First-principles data

| Crystal | Symmetry | System | Method | Remark | Result |
|---|---|---|---|---|---|
| Sn5SiGe4 | Cm | - | DFT-HSE06 | doubtful: it includes the strain energy of another functional's geometry | E_f 0.09 eV per atom |
| La4CaTe5(001) surface | I4/mmm | 16.0-Å-thick slab | DFT-PBEsol | - | DOS within ~0.2 eV of EF 0.506 states/eV per atom |
| half-Heusler IrZrAs | - | Fe_{Ir} center, 1/8 substitution | DSH | - | theoretical maximum bandgap in the neighbourhood of the Fermi energy 0.314 eV; theoretical energy gap between occupied and unoccupied states 0.000 eV; net μ_spin per cell 1 Bohr magnetons; maximum atom-resolved spin moment 2.898 Bohr magnetons |
| Pt4Ce3Ge2Si2 | Immm | - | DFT-PBEsol | doubtful: the average over energy may be far from the value at the Fermi level itself, and can even change the other way | DOS within ~0.4 eV of EF 2.516 states/eV per atom; spin polarization ratio near the Fermi energy 15.35 % |
| Hf8CN5 | Cm | O_{i}^× center, 28-atom cell, μi = μi(pure element) | DFT-HSE06 | doubtful: it includes the strain energy of another functional's geometry | defect formation energy -4.90 eV |
| Y2Si2O7 | P21/m | Lu substituting for Y, 1 in 8 | vdW-DF2 | - | theoretical maximum bandgap in the neighbourhood of the Fermi energy 5.440 eV; theoretical energy gap between occupied and unoccupied states 5.440 eV |
| Al4Cu2Co | Cm | - | DFT-PBEsol | - | cell length a 8.827 angstrom; lattice parameter b 2.740 angstrom; lattice parameter c 7.658 angstrom; mass per unit volume 5.282 g/cm3; mean distance to the closest neighbouring atom 2.471 angstrom; β (conventional cell) 93.89 degrees |
| Al8Ru(001) surface | I4/mmm | 7.8-Å-thick slab | DFT-HSE06 | doubtful | DOS within ~0.2 eV of EF 0.269 states/eV per atom |
| Ag3Pt2(101) surface | I4/mmm | 8.3-Å-thick slab | DFT-PBEsol | - | DOS within ~0.2 eV of EF 0.570 states/eV per atom |
| ZnSiO3(100) surface | Pnma | 9.8-Å-thick slab | DFT-HSE06 | - | theoretical bandgap energy 4.34 eV |
| InCu2Au | I-4m2 | Pt_{Au} center, 1/9 substitution | DFT-PBEsol | - | DOS within ~0.4 eV of EF 0.306 states/eV per atom |
| BiPd9Ca2 | P4/mmm | Pt_{Pd} center (site 1 of 4), 1/18 substitution | DFT-PBEsol | - | DOS within ~0.4 eV of EF 0.693 states/eV per atom |
| Ti3SiGe2 | P63/mmc | neutral Si vacancy, 36-atom cell | DFT-r2SCAN | - | mean outward relaxation of the nearest neighbours around the defect 0.063 angstrom; max. displacement of host atoms 0.087 angstrom |
| AgNCO | R-3 | - | DFT-HSE06 | - | theoretical maximum bandgap in the neighbourhood of the Fermi energy 4.228 eV; theoretical energy gap between occupied and unoccupied states 4.228 eV |
| SnTi3 | Pm-3m | Ga_{Sn} center, 1/8 substitution | DFT-r2SCAN | - | ΔE_sub -0.06 eV |
| VCoSrBaO6 | F-43m | - | DFT-r2SCAN | - | Debye temperature from elastic constants 619.4 K |
| AlCoIrTi(110) surface | P4mm | 10.6-Å-thick slab | DFT-PBEsol | - | surface formation energy 1.85 J/m^2 |
| Al6PtLa2Si4 | R-3m | - | optB88-vdW | - | DOS within ~0.4 eV of EF 0.281 states/eV per atom |
| BaPd2InAl | P4/nmm | (100) surface, 9.1 Å film | DFT-r2SCAN | - | mean distance to the closest neighbouring atom 2.697 angstrom; z_max − z_min of the slab's atomic positions 7.036 angstrom; minimum nearest-neighbour distance 2.432 angstrom |
| Mo2FeKO8(10-10) surface | P-3m1 | 14.8-Å-thick slab | DFT-PBEsol | doubtful: two programs disagree under PBEsol | net spin moment 0.42 μB/atom |
| Au3Pt(11-20) surface | R-3m | 8.5-Å-thick slab | DFT (LDA) | - | work function Φ 5.29 eV |
| ScY2Mg | - | (110)-oriented slab, about 7 Å thick, with silver in place of the outermost magnesium | DFT-PBEsol | - | DOS within ~0.2 eV of EF 1.666 states/eV per atom |
| Sr2Ru2O7 | I41/amd | Cl substituting for O (next to 4 Sr), 1 in 28 | DFT-r2SCAN | doubtful | DOS within ~0.4 eV of EF 0.309 states/eV per atom; spin polarization ratio near the Fermi energy -36.29 %; net μ_spin per cell 15 Bohr magnetons; maximum atom-resolved spin moment 1.693 Bohr magnetons |
| Ta2TiZrSi8 | C2 | Nb_{Ta} center, 1/6 substitution | WC | doubtful: it includes the strain energy of another functional's geometry | ΔE_sub -0.39 eV |
| VCu3S2Te2 | Cmm2 | Zn_{Cu} center (site 2 of 2), 1/12 substitution | DFT-r2SCAN | - | cell length a 7.850 angstrom; lattice parameter b 8.283 angstrom; lattice parameter c 5.607 angstrom; average nearest-neighbor distance at the 6-coordinate dopant site 2.652 angstrom; relative change in volume per atom 1.428 % |
| GaAl2N2P | P3m1 | (11-20) surface, 5.0 Å film | HISS | doubtful: it includes the strain energy of another functional's geometry | surface formation energy 1.11 J/m^2 |
| HfNi4P2 | P42/mnm | (001) surface, 3.5 Å film | DFT-r2SCAN | - | mean distance to the closest neighbouring atom 2.261 angstrom; z_max − z_min of the slab's atomic positions 2.117 angstrom; minimum nearest-neighbour distance 2.205 angstrom |
| Mg14SiSb | P-6m2 | Li_{Mg} center (next to 10 Mg and 2 Sb), x_Li = 7.14% | revTPSS | doubtful: the average over energy may be far from the value at the Fermi level itself, and can even change the other way | DOS within ~0.4 eV of EF 0.371 states/eV per atom |
| Ir2HfY | P4/mmm | - | WC | doubtful: it includes the strain energy of another functional's geometry | E_f -0.86 eV per atom |
| MgWRh6 | P4/mmm | neutral C interstitial, 32-atom cell, from the pure elements | r²SCAN+SOC | doubtful: it includes the strain energy of another functional's geometry | defect formation energy -0.26 eV |
| PdWNb6 | I4/mmm | - | HSE12 | - | DOS within ~0.2 eV of EF 0.526 states/eV per atom |
| WTaCN | P-6m2 | - | DFT-PBEsol | - | incompressibility 369 GPa |